[GGA-PBEsol] NbWS4 (P-3m1) (remark: doubtful): DOS within ~0.4 eV of E_F = 0.351 states/eV per atom
[rSCAN] LaYAl2O6 (I-42m) (remark: doubtful): directionally averaged hole effective mass (harmonic mean) = 1.138 m₀
[LDA] Ge2Ga2Te5 (R3m), +0.75% biaxial strain in the (0001) plane: theoretical electronic band gap = 0.00 eV
[PBE+D3(BJ)] CdHgZnSe3 (P3m1): Voigt–Reuss–Hill shear modulus = 13.77 GPa, Hill Young's modulus E_H = 38.01 GPa, second-order elastic constant C11 = 72.11 GPa, second-order elastic constant C12 = 40.64 GPa, second-order elastic constant C13 = 40.16 GPa, second-order elastic constant C33 = 89.75 GPa
[SevenNet-0 (machine-learned potential)] Ti2N2O (Cmc21): bulk elastic modulus = 43 GPa
[LDA] Al3Ta3N8 (P-6), at 5 GPa: cell volume per atom = 13.3 Å^3/atom
[r²SCAN] ZrSi3O8 (Fmm2), -1.5% biaxial strain in the (100) plane: lattice constant a = 5.531 angstrom, unit-cell parameter b = 12.73 angstrom, cell parameter along the c axis = 13.74 angstrom, density ρ = 2.083 g/cm^3, avg. NN distance r_NN = 1.632 angstrom, shortest center-to-vertex distance in the Si coordination polyhedron = 1.600 angstrom
[GGA-PBE] GaSe, sheet: electron affinity χ = 4.00 eV
[r2SCAN+rVV10] 1T-TiSe2 (P-3m1), -2.4% biaxial strain in the (0001) plane, other dimensions held: lowest Γ-point phonon frequency excluding acoustic modes (imaginary reported as negative) = 146.1 cm⁻¹
[r2SCAN+rVV10] Sr2ScTaO6 (P4/mmm): directionally averaged hole effective mass (harmonic mean) = 1.456 m₀
[r2SCAN+D3(BJ)] NbWSe4 (P-3m1), -2.4% biaxial strain in the (0001) plane: lattice strain perpendicular to the (0001) planes = 0.870 %
[Stillinger-Weber (force field)] Hg2SSe (P-4m2): cell volume per atom = 26.6 Å^3/atom